| Compound | Symmetry | System | Functional | Remark | Result | measured |
|---|---|---|---|---|---|---|
| W3MoCr2 (110) surface | P4/mmm, no. 123 | 6.5 Å film | DFT-HSE06 | doubtful: it includes the strain energy of another functional's geometry | surface energy 3.75 J/m² | - |
| face-centered cubic Rh | - | Ru_{Rh} center, 1 in 27 | DFT-HSE06 | doubtful: it includes the strain energy of another functional's geometry | substitution energy -0.06 eV | - |
| Zr6Mn7 | R-3m | - | DFT-r2SCAN | - | lowest optical phonon at the zone centre (negative if imaginary) 69.08 cm⁻¹ | - |
| SiGe | P-6m2, no. 187 | V_{Ge}^0 center (site 2 of 3), 36-atom cell | revPBE0 | doubtful: the moment doesn't fit the electron count, so bands are partly filled on this k-mesh | calculated gap between filled and empty levels 0.000 eV; net spin moment of the cell 2.5 μB; largest spin moment on one atom 0.228 μB | - |
| BaIr2PdGa4 (11-20) surface | R-3m, no. 166 | 6.4 Å film | BEEF-vdW | doubtful | density of states within about 0.2 eV of the Fermi level 0.624 states/eV per atom | - |
| La2Ir4CuGa3 | P-4m2, no. 115 | Cu_{i}^0 center, 30-atom cell | DFT-HSE06 | - | density of states within about 0.4 eV of the Fermi level 0.308 states/eV per atom | - |
| HfZr3N4 | P4/mmm, no. 123 | - | DFT-HSE06 | - | density of states within about 0.4 eV of the Fermi level 0.285 states/eV per atom | - |
| CaNiRuGe2 | I-4m2, no. 119 | N_{i}^0 center, 25-atom cell, from the pure elements | MACE-MPA-0 (machine-learned potential) | - | formation energy 0.73 eV | - |
| ZrTi2In5 | I4/mmm, no. 139 | - | PET-OMat-S (machine-learned potential) | - | lowest optical phonon at the zone centre (negative if imaginary) 77.68 cm⁻¹ | - |
| HfTe4 | P4/mcc, no. 124 | - | DFT-PBEsol | - | bulk modulus 30 GPa | - |
| CoCu2Al3 | P3m1, no. 156 | V_{Al}^0 center (next to 9 Al and 3 Cu), 54-atom cell | DFT-PBEsol | - | density of states within about 0.4 eV of the Fermi level 0.489 states/eV per atom; spin polarisation near the Fermi level -13.95 %; net spin moment of the cell 4.94 μB; largest spin moment on one atom 0.625 μB | - |
| Zr6Bi2As | P31m, no. 157 | P_{Bi} center, 1 in 6 | DFT-HSE06 | - | density of states within about 0.4 eV of the Fermi level 0.583 states/eV per atom | - |
| Mn3Co4Si | I4/mmm, no. 139 | Ni_{Mn} center (site 1 of 2), 1 in 12 | vdW-DF2 | - | density of states within about 0.4 eV of the Fermi level 0.705 states/eV per atom; spin polarisation near the Fermi level 48.33 %; net spin moment of the cell 49.1 μB; largest spin moment on one atom 2.805 μB | - |
| Rh2ZnIn2 | P4/mbm, no. 127 | - | SevenNet-l3i5 (machine-learned potential) | - | bulk modulus 119 GPa | - |
| SmCo2Ge2 | I4/mmm | (101) surface, 3.7 Å film | PBEsol+SOC | - | work function 4.65 eV | - |
| PtS | P42/mmc, no. 131 | Lu_{Pt} center, 1 in 16 | DFT-HSE06 | doubtful: it includes the strain energy of another functional's geometry | substitution energy -1.92 eV | - |
| Tl2MnBrCl5 | I4mm, no. 107 | - | DFT-HSE06 | - | net magnetic moment 0.33 μB per atom | - |
| Sn4Ge2STe5 | P3m1 | Sb substituting for Te (site 5 of 5), 1 in 20 | rev-vdW-DF2 | doubtful: it includes the strain energy of another functional's geometry | substitution energy 0.73 eV | - |
| scheelite-type BaMoO4 | - | Fe_{Mo} center, 1 in 4 | rMS-RPBEl | - | calculated widest gap near the Fermi level 1.561 eV; calculated gap between filled and empty levels 1.561 eV | undoped BaMoO4 (scheelite, I41/a): optical gap 4.5 eV (powder, ball-milled 5 h at 500 rpm, crystallite size 24 nm, UV-Vis absorption) |
| Ca6S5 | C2/m, no. 12 | Sb_{S} center (site 3 of 3), 1 in 15 | MACE-MPA-0 (machine-learned potential) | - | substitution energy 2.50 eV | - |
| CaGeO3 perovskite | Pnma, no. 62 | Sr_{Ca} center, 1 in 8 | OFR2 | doubtful: it includes the strain energy of another functional's geometry | substitution energy 0.40 eV | - |
| Ca3Mg2Zn2 | - | (100) film, about 11 Å thick (on the ordered crystal's own axes), with Al for the outermost Mg | HISS | - | work function 3.42 eV | - |
| Au3In4Sb2 (010) surface | Immm, no. 71 | 4.7 Å film | DFT-PBEsol | - | surface energy 0.55 J/m² | - |
| RuBi2O6 | C2/m, no. 12 | S_{Bi} center (8-fold site), 1 in 8 | r²SCAN+rVV10 | - | density of states within about 0.4 eV of the Fermi level 0.358 states/eV per atom | - |
| Pb6S5Te | P2/m, no. 10 | Se_{Te} center, 1 in 4 | DFT-r2SCAN | - | substitution energy -0.56 eV | - |
| Y6CuBi2 | P31m | neutral Cu-on-Y antisite (14-fold site), 27-atom cell, from the pure elements | DFT-PBEsol | - | formation energy 0.87 eV | - |
| Li2O | Fm-3m | P substituting for O, 1 in 16 | DFT-r2SCAN | doubtful | change in volume per atom 6.514 % | - |
| CaHf3Pd12 | P4/mmm | Y substituting for Hf (site 1 of 2), 1 in 6 | DFT-r2SCAN | - | substitution energy -0.01 eV | - |
| CsIn3 | F222, no. 22 | Pb_{In} center (6-fold site), 1 in 18 | DFT-HSE06 | - | calculated gap between filled and empty levels 0.000 eV | - |
| ScHfP2 (110) surface | I41/amd, no. 141 | 3.7 Å film | DFT (LDA) | doubtful: it includes the strain energy of another functional's geometry | surface energy 1.77 J/m² | - |
| NiAs-type NbS | - | Cl_{S} center, 1 in 18 | DFT-PBEsol | - | density of states within about 0.4 eV of the Fermi level 0.622 states/eV per atom | - |
| Cu2Si (10-10) surface | P-62m, no. 189 | 21.9 Å film | DFT (LDA) | - | work function 5.03 eV | - |